Calculated properties

formula  space group  case  method  remark  result
pristine (110) facet of Nb  -  ordered monolayer of the thiol C18H38S (R-SH → RS* + ½ H2, R = octadecyl)  optB88-vdW on rev-vdW-DF2 geometries  this kind of calculation missed its lab check  packing density with the lowest energy per molecule (out of 3.72, 4.34 and 5.21) 4.34 molecules/nm²
Al2O3/In0.5Ga0.5As(001) stack (As-terminated substrate)  -  Ga atom (bonded to 1 S at 2.28 Å and 3 As at 2.49 to 2.54 Å; bonded to the added S; 2.5 Å into the In0.5Ga0.5As from the interface) at an As dangling bond (backed by one As, one Ga and one In) with S in place of the As (charge -2; 1.0 Å into the In0.5Ga0.5As from the interface) in a stack  PBEsol ΔSCF on HSE06 geometries  atoms' shifts narrowly missed their lab check; one small model of the interface; the alloy is an ordered stand-in; includes a wider rearrangement of the stack  core-level Ga 2p binding-energy shift (relative to the same atom without the defect) -0.48 eV; initial-state part of the Ga 2p shift (relative to the same atom without the defect) -0.60 eV; final-state (screening) part of the Ga 2p shift (relative to the same atom without the defect) 0.12 eV
tungsten  Im-3m  N adatom on the (110) surface, (5 4 -1) vicinal without reconstruction, 11.6 Å wide terraces separated by steps running along [1-11], N–N spacing 8.2 Å parallel to the steps  PBEsol  the same calculation in r2SCAN+rVV10 missed its lab check  binding energy to the step (from its best terrace site to its best step site, positive if it gathers at steps) -0.08 eV; change in the step energy per length (on moving the N from the terrace to the step) 10 meV/Å; log10 of the ratio of its best step site's occupancy to its best terrace site's (dilute Boltzmann estimate at 25 °C) -1.4; log10 of the ratio of its best step site's occupancy to its best terrace site's (dilute Boltzmann estimate at 200 °C) -0.9; log10 of the ratio of its best step site's occupancy to its best terrace site's (dilute Boltzmann estimate at 400 °C) -0.6
amorphous SiO2 with 4.1 F per nm²  -  etch step (*O)SiF3 + CH3F(g) → *OCH3 + SiF4(g) (CH3F breaking the last Si-O back bond; once the site has reacted with 2 HF), at the Si that starts bonded to F at 1.56, F at 1.57, F at 1.57 and O at 1.60 Å, whose 1.60 Å bond breaks, 1.45 nm² cell  HSE06-D3(BJ)//r2SCAN+rVV10 with a CCSD(T) cluster correction  r2SCAN+rVV10 missed its lab check on barriers; one patch of a glass that a learned potential made; one site of one small amorphous model; the surface is metastable, as it has a lower form  activation barrier (from the adsorbed state) 3.10 eV; transition-state energy (relative to the separated reactants) 2.76 eV; reverse barrier (from the adsorbed products) 2.80 eV
a-InGaZnO (In:Ga:Zn = 1:2:1)  -  O atom (bonded to 2 In, 1 Ga and 1 Zn; 3.49 Å from the defect) at interstitial H (charge -1; as a hydroxyl; nearest metals In at 2.5 Å, Zn at 2.6 Å, In at 2.7 Å, In at 2.7 Å and Zn at 2.8 Å)  HSE06 on r2SCAN geometries  such values missed their lab check; a learned potential made the glass; it may ionize in a larger cell; metals trap two of the electrons, and in HSE06 such forms are almost never as stable as charge +1; includes a lasting rearrangement of the glass; the sign means little, as η is near 1  quadrupole coupling C_Q of ¹⁷O 2.79 MHz
bare GaN (10-10) substrate  -  I atom (bonded to Si, and to Ga of the surface; one of 2 alike) of intact adsorbed SiH2I2, surface concentration Γ = 1.01 nm⁻²  HSE06 ΔSCF on r2SCAN+rVV10 geometries  not checked against measurements; at best metastable, as a reacted form is lower  core-level I 3d5/2 binding-energy shift (relative to I bonded to Si in gaseous SiH2I2) -0.21 eV
SH- and H-passivated Ge(100)-2×1 (one of each per dimer, SH lining one side of the row and H the other)  -  Hf atom (in C6H18HfN3; bonded to 3 N, and to S of the surface) of the adsorbed product of the step S-H* + Hf(NMe2)4 → S-Hf(NMe2)3* + HNMe2, surface concentration Γ = 0.78 nm⁻²  HSE06 ΔSCF on r2SCAN+rVV10 geometries  not checked against measurements; the product may have lower forms; less sure for a transition metal in a compound  core-level Hf 4f7/2 binding-energy shift (relative to Hf bonded to 4 N in gaseous Hf(NMe2)4) -0.01 eV
a-InGaZnO (In:Ga:Zn = 1:4:1)  -  O atom (of those within 4 Å) whose 1s level changes most at an O vacancy (charge 0)  HSE06 ΔSCF on r2SCAN geometries  not checked against measurements; a learned potential made the glass; some sites may ionize in a larger cell; some sites include a lasting rearrangement of the glass  core-level O 1s binding-energy shift (relative to its element's mean in the defect-free film, mean over the 3 sites where it's bonded to 1 In, 1 Ga and 1 Zn) -0.69 eV
a-InGaZnO (In:Ga:Zn = 1:1:4)  -  metal atom (of those within 4 Å) whose 1s level changes most at interstitial H (charge +1)  LAK ΔSCF on r2SCAN geometries  not checked against measurements; a learned potential made the glass; without the cell's charged background, about 0.2 eV higher per unit of positive charge; some sites include a lasting rearrangement of the glass  core-level Ga 2p binding-energy shift (relative to its element's mean in the defect-free film, mean over 4 sites where that is Ga) 0.37 eV; core-level Ga 2p binding-energy shift (relative to its element's mean in the defect-free film, lowest of 4 sites where that is Ga) 0.10 eV; core-level Ga 2p binding-energy shift (relative to its element's mean in the defect-free film, highest of 4 sites where that is Ga) 0.61 eV; core-level Zn 2p binding-energy shift (relative to its element's mean in the defect-free film, mean over 14 sites where that is Zn) 0.18 eV; core-level Zn 2p binding-energy shift (relative to its element's mean in the defect-free film, lowest of 14 sites where that is Zn) -0.57 eV; core-level Zn 2p binding-energy shift (relative to its element's mean in the defect-free film, highest of 14 sites where that is Zn) 0.83 eV
gallium phosphide  -  defect pair of cadmium replacing gallium and a phosphorus monovacancy (Cd_Ga–V_P), charge 0, atom: Ga with 3 P at 2.36 to 2.37 Å and 1 Cd at 3.12 Å, 2.3 Å from the defect  r2SCAN  -  Bader charge of Ga (ground state) 0.61 e; change in the Bader charge of Ga (from the perfect crystal) -0.19 e
Si3H8 adsorbed on the Si-terminated NbSi2(10-12) surface pre-covered by 9.1 Cl nm⁻²  -  1.53 nm² of surface per periodic cell  r2SCAN+rVV10//rev-vdW-DF2  the same calculation in rev-vdW-DF2 missed its lab check on clean surfaces; the surface itself rearranges; an adsorbed state may be short-lived; it may split as it lands; the layer has a lower arrangement that the search missed; the search may have missed a lower arrangement of the layer; may include a further rebuilding of the surface; it binds differently on the clean surface  change in adsorption energy from the clean surface (positive if weaker) 1.11 eV
amorphous GaZnO_x (Ga/Zn = 1/5)  -  O atom (bonded to 1 Ga and 3 Zn at 1.86 to 2.11 Å), defect-free quenched configuration #3  LAK on r2SCAN geometries  such values missed their lab check; a learned potential made the glass  quadrupole coupling C_Q of ¹⁷O -2.11 MHz
LaF3(0001) slab  -  ligand transfer F* + AlCl(CH3)2 → CH3* + AlFCl(CH3), which hands CH3 to a top La atom (originally bonded to 9 F; already with 1 CH3 in place of as many F), simulation cell with a 1.33 nm² cross-section parallel to the surface  rev-vdW-DF2//r2SCAN+rVV10  not checked against measurements; the ligand ends on another atom  reaction energy (from the separated reactants to the separated products) 0.97 eV; desorption energy of the gaseous product 1.00 eV
rutile titanium dioxide  P4_2/mnm  manganese replacing titanium (Mn_Ti), Q = +1, S = 2, ~C1  DD-PBE0 on HSE06 geometries  a lower, rearranged state exists  net spin on all the Mn atoms 2.76 electrons; net spin on all the O atoms 1.25 electrons; net spin on all the Ti atoms -0.01 electrons
the gas-phase abstraction Cu(hfac)(vtms) + OH → Cu(Si(CH2)(CH3)2(CHCH2))(hfac) + H2O  -  hfac: hexafluoroacetylacetonate, vtms: vinyltrimethylsilane, SiC5H12  PBE0-D3(BJ)//ωB97X-D3(BJ)  the same calculation in ωB97M-V missed its lab check on transition metals' reaction enthalpies  reaction enthalpy at 298 K -65.4 kJ/mol
C interstitial near the interface of SiO2 on the (0001) and (000-1) faces of 4H-SiC, model 3  -  Si-face (0001) 4H-SiC/a-SiO2 interface 1, 4.8 Å on the SiO2 side, bonded to 1 O + 1 Si in the +2 state and to 1 O + 2 Si in the -2 state  HSE06  one site in one model; includes a wider rearrangement of the stack; the defect moves or rebonds away from this site; its depth differs with its charge; this method missed its lab check; includes rebonding  mass-weighted displacement ΔQ between the charge states (+2/0) 22.0 amu^½ Å
polar orthorhombic hafnium oxide  Pca2_1  defect pair of carbon replacing oxygen and an oxygen monovacancy (C_O–V_O), charge +3, spin 1/2, on the O site with 3 Hf at a mean 2.10 Å and the O site with 4 Hf at a mean 2.18 Å, about C1 symmetry, nucleus: Hf with 5 O at 2.05 to 2.13 Å and 1 C at 2.20 Å, 2.2 Å from the atom with the most spin  PBEsol on HSE06 geometries  the electron may be partly the host's own  net spin on the atom (in its Voronoi cell) 0.064 electrons
free-standing 4-cation-layer (0001) slab of hexagonal P-3m1 La2O3  -  indexing cell 3.9 × 3.9 × 6.1 Å, surface cell 2×2, HF coverage per face: 5 per 53 Å²  LDA on r2SCAN+rVV10 geometries  not checked against measurements; the film left that phase as it relaxed, and what it became depends on the search; the phase may yet survive in DFT  excess energy per surface area (mean of both faces, relative to the crystal and free HF at 0 K) -2.276 J/m²; energy relative to the bulk hexagonal (P-3m1) phase and free HF at 0 K -948.8 meV per cation; energy change from the bare film (per HF taken up, negative if favorable) -2.163 eV
purple plague  Fm-3m  S bound to the Al vacancy, S coordinated by 4 Au and 6 Al  PBEsol on rescaled r2SCAN geometries  not checked against measurements; the lowest interstitial has a host atom off its site, which may take a high barrier to reach; in the undisturbed crystal it would dissolve less, bind to vacancies more strongly and perhaps move faster  binding energy of interstitial S to the vacancy (positive if they attract, without zero-point energy) 2.08 eV; binding energy of interstitial S to the vacancy (positive if they attract, with zero-point energy from r2SCAN) 2.09 eV
reaction Cu(P(CH3)3)(Cp)* → Cu(P(CH3)3)* + (Cp)* on Al-terminated θ-CuAl2(001) precovered with 6.0 C2H5 per nm²  -  1.83 nm² of surface per periodic cell  optB88-vdW//rev-vdW-DF2  the same calculation in rev-vdW-DF2 missed its lab check on clean surfaces' barriers; the surface itself rearranges; it may split as it lands; the saddle has no imaginary mode on a rigid slab; the layer rearranges into a higher form than its reference, and a lower one may exist; the search may have missed a lower arrangement of the layer; getting through the layer probably has a higher barrier  activation barrier from the adsorbed reactant 2.10 eV
gaseous GeF3I  -  name: trifluoroiodogermane  binary-encounter-Bethe (BEB) theory on G0W0 levels//ωB97X-D3(BJ)  not checked against measurements  electron energy at the peak of the ionization cross section 84 eV
uncovered Pt(111) surface  -  reaction MoF6 → MoF5* + F* (dissociative adsorption), cell cross-section 1.07 nm² parallel to the surface  r2SCAN+rVV10  not checked against measurements; its electronic state is in doubt  reaction energy (from the separated reactants to the product) 0.14 eV
baddeleyite (zirconia)  -  defect pair of nitrogen replacing oxygen and nitrogen replacing oxygen (N_O–N_O), charge +2, spin 1, on the O site with 3 Zr at a mean 2.09 Å and the O site with 3 Zr at a mean 2.09 Å, about C1 symmetry, nucleus: Zr with 5 O at 2.03 to 2.17 Å and 2 N at 2.23 to 2.38 Å, 2.23 Å from the atom with the most spin  DD-PBE0 on HSE06 geometries  the ground state is unsure  net spin on the atom (in its Voronoi cell) 0.098 electrons
uncovered (10-10) face of ZnO in the wurtzite structure  -  reaction SiH3(NiPr2) → SiH3* + NiPr2* (dissociative adsorption), cell cross-section 1.34 nm² parallel to the surface  RPBE//r2SCAN+rVV10  not checked against measurements  adsorption energy before reaction (negative if bound) 0.61 eV